Calculated properties

| Crystal | Functional | Remark | Formation energy of the Mo vacancy [eV] | Formation energy of the Mo self-interstitial [eV] |
|---|---|---|---|---|
| Mo self-diffusion along the Σ11 (332)[1-10] symmetric tilt grain boundary in bcc Mo | PBEsol | the same calculation in r2SCAN missed its lab check | 1.87 | 2.29 |